We ran DD-PBE0 on HSE06 geometries on F_{O}-La_{Hf} in ferroelectric orthorhombic HfO2 (charge -1, spin 1/2, on the O site with 3 Hf at a mean 2.10 Å, about C1 symmetry, nucleus: O with 3 Hf at 2.08 to 2.17 Å and 1 La at 2.77 Å, 2.17 Å from the atom with the most spin) (remark: this charge is never the stable one; the electron may be partly the host's own) and found that its isotropic ¹⁷O hyperfine constant A_iso is -12.5 MHz, its axial component of the ¹⁷O hyperfine tensor, (A∥ − A_iso)/2 is -5.62 MHz, its CQ(¹⁷O) is 1.55 MHz and its Voronoi atomic spin population ρ is 0.071 electrons.

When C_{Al}-V_{Al} in alpha-Al2O3 (charge 0, spin 1, about C1 symmetry, nucleus: O with 4 Al at 1.86 to 2.04 Å, 9.98 Å from the atom with the most spin) is calculated with DD-PBE0 on HSE06 geometries (remark: the ground state is unsure), the isotropic ¹⁷O hyperfine constant A_iso is -14.9 MHz, the axial component of the ¹⁷O hyperfine tensor, (A∥ − A_iso)/2 is -10.2 MHz, the CQ(¹⁷O) is 3.07 MHz and the Voronoi atomic spin population ρ is 0.114 electrons.